Within GAM, TaRu5Si4 (tantalum ruthenium silicide) (No. 123) (+1.5% biaxial strain in the (110) plane, other dimensions held) is found to have a calculated band-gap energy of 0.0 eV.
ScZrIr2 intermetallic (No. 12) was studied in HISS, where its calculated band-gap energy equals 0.0 eV.
3R-MoS2 (+1% uniaxial strain along [0001]) was studied in HSE06+D3(BJ), where its calculated band-gap energy equals 1.5 eV.
Within HSE06, ZrV2 (I4/mmm) is found to have a calculated band-gap energy of 0.0 eV. In the lab, ZrV2 (Fd-3m) shows a band gap of 0 eV (a metal, no gap).
Within GLLB-SC, ordered In0.25Ga0.25Al0.5N (No. 121) (+2.4% biaxial strain in the (001) plane, other dimensions held) is found to have a calculated band-gap energy of 3.0 eV.
Within LDA, LiNaNb2S6 (Pmm2) is found to have a calculated band-gap energy of 0.2 eV.
Sn5SSeTe3 (Cm) was studied in PBEsol, where its calculated band-gap energy equals 0.0 eV.
Within HSE06, MnRhCoSi (manganese rhodium cobalt silicide) (No. 216) is found to have a calculated band-gap energy of 0.0 eV.
wurtzite AlAs (P63mc) (-3.6% uniaxial strain along [0001]) was studied in HSE06, where its calculated band-gap energy equals 2.0 eV. Measurements on unstrained AlAs (F-43m) find a band gap of 2.16 eV (approximate).
Within r²SCAN, MgPt2In intermetallic (No. 225) is found to have a calculated band-gap energy of 0.0 eV.
Within HSE03, In3Sb2 (indium antimonide) (No. 164) is found to have a calculated band-gap energy of 0.0 eV.
PdF4 (palladium fluoride) (No. 43) (+2.4% biaxial strain in the (001) plane) was studied in HISS, where its calculated band-gap energy equals 3.9 eV.
H3S2 (No. 1) was studied in r²SCAN50, where its calculated band-gap energy equals 8.0 eV.
PtIr2Cu3 intermetallic (No. 187) (+1.5% biaxial strain in the (0001) plane) was studied in optB88-vdW, where its calculated band-gap energy equals 0.0 eV.
AgIn2AsS2 (I-4m2) was studied in GW (G₀W₀@r²SCAN), where its calculated band-gap energy equals 0.6 eV.
Within MGGAC, SrGa4O7 (strontium gallium oxide) (No. 15) (+0.75% uniaxial strain along [010]) is found to have a calculated band-gap energy of 3.5 eV.